DFT results

1. VHfTaS6 (P3m1), uniaxial strain ∥ [1-100]: -2%: PBE+D3(BJ) magnetic moment 0.11 μB per atom
2. HfSnO4 (R-3m), pressure: 5 GPa: DFT (PBEsol) calculated smallest direct gap 2.853 eV
3. Ti5HfCN5 (P3m1): DFT (PBEsol) volume 9.8 Å³ per atom
4. ZnPtF6 (R-3), lattice parameters set to NiPtF6 values: PET-OMat-S (machine-learned potential) shear modulus (Hill average) 24.34 GPa, Young's modulus (Hill average) 61.17 GPa, elastic constant C11 65.58 GPa, elastic constant C12 12.56 GPa, elastic constant C13 39.63 GPa, elastic constant C33 87.65 GPa
5. spinel Mn2GaO4: DFT (r2SCAN) magnetic moment 1.29 μB per atom
6. Br2Cl3F3 (Cm): PBE0 calculated band gap 3.64 eV
7. TiS2 (P63mc): DFT (LDA) density of states within about 0.2 eV of the Fermi level 0.216 states/eV per atom
8. α-quartz SiO2 (P3121), +1.5% biaxial strain in the (0001) plane: non-SCC DFTB (tight binding) energy relative to the unstrained cell 1.294 meV/atom, mean in-plane stress, positive in tension 1.082 GPa
9. SnSi7C8 (Pm): DFT (LDA) electron effective mass 0.34 electron masses
10. YSc6InN8 (C2/m), uniaxial strain ∥ [001]: +0.8%: DFT (PBE) hole mass (harmonic mean over directions) 0.391 m_e, energy relative to the unstrained cell 0.618 meV/atom, uniaxial stress, positive in tension 2.138 GPa
11. CoNi3Mn4O12 (C2/m): PBE+U magnetic moment 0.15 μB per atom
12. ZrSn2S3Se3 (P3m1): hybrid DFT (HSE06) calculated smallest direct gap 1.608 eV
13. ZrTiSi2 (Pmc21): PW91 (remark: doubtful: it includes the strain energy of another functional's geometry) formation energy -0.80 eV per atom
14. CaSrHf2O6 (Pmm2): DFT (PBE) (remark: doubtful) hole mass (harmonic mean over directions) 1.877 m_e
15. Rb3As5O9 (P31m), on the lattice of Cs3As5O9: DFT (PBEsol) lowest optical phonon at the zone centre (negative if imaginary) 32.92 cm⁻¹, mean electronic relative permittivity 2.926, long-wavelength refractive index (mean over directions) 1.711, birefringence (extraordinary less ordinary index) -0.171
16. Si4GeSn3 (Cmm2), biaxially strained by +0.8% in the (001) plane: DFT (r2SCAN) density of states within about 0.2 eV of the Fermi level 0.014 states/eV per atom, energy relative to the unstrained cell 1.158 meV/atom, mean in-plane stress, positive in tension 0.948 GPa